Within HSE06, GeSi5 (P3m1) is found to have a calculated bandgap energy of 1.12 eV. Within PET-MAD-S 1.6 (machine-learned potential), BaZn3In (I4mm) is found to have a compression modulus of 42 GPa. Within r2SCAN, ordered ZnSe0.8Te0.2 (I-4m2) (+2% isotropic strain within the (100) plane) is found to have an average volume per atom of 24.5 A^3/atom. Within r2SCAN, ZrSnO4 (I41md) is found to have a G_VRH of 96.05 GPa, an aggregate Young's modulus Y (VRH) of 249.9 GPa, a frequency of the highest optical mode at Γ in the computed cell of 773.2 cm^-1, an excess enthalpy over a mechanical mixture of P42/mnm SnO2 and P42/mnm ZrO2 of 34.59 meV/atom, a Poisson's ratio (Voigt–Reuss–Hill average) of 0.301 and a longitudinal sound velocity v_l (polycrystalline) of 7.473 km/s. antiperovskite Ti3InN was studied in vdW-DF-cx, where its formation energy per atom equals -1.08 eV atom⁻¹. CuTl2PS2 (I-4m2) was studied in HSE06 (remark: doubtful: it includes the strain energy of another functional's geometry), where its formation energy per atom equals -0.12 eV atom⁻¹. Sr2ZnNi3Si4N2 (C222) was studied in PET-OMat-S (machine-learned potential), where its isotropic aggregate V_S equals 3.208 km/s and its θ_D from elastic constants equals 429.8 K. ordered GeS0.125Se0.75Te0.125 (Cmmm) was studied in PET-OMAD-S (machine-learned potential), where its average volume per atom equals 21.7 A^3/atom. Within vdW-DF3-opt1, PtNiCuRu (Pmmm) (remark: doubtful: the cell and its end members may not have kept one structure) is found to have an excess enthalpy over a mechanical mixture of P4/mmm PtNiCu2 and P4/mmm PtNiRu2 of 133.0 meV/atom. Within r2SCAN, Cs2PbBr4 (C2/m) is found to have a calculated minimum direct energy gap of 3.416 eV. Within r2SCAN50+SOC, ordered Hg0.2Zn0.8S0.2Te0.8 (R3m) (under uniaxial strain of +1% in the [1-100] direction, other dimensions fixed) is found to have a calculated bandgap energy of 2.67 eV. ordered Ge0.5Si0.5C (P-4m2) (under 2 GPa pressure) was studied in PBEsol (remark: without LO-TO splitting), where its ω_max(Γ) equals 787 cm^-1.